Simulation summary

compound, symmetry, functional, Y-projected mean phonon frequency [cm^-1], Ir-projected mean phonon frequency [cm^-1]
Y5Ir3, P4/ncc, DFT (r2SCAN), 132, 85